When intermetallic TaPt2Pd [No. 59] is calculated with LAK, the density of states within about 0.2 eV of the Fermi level is 0.383 states/eV per atom.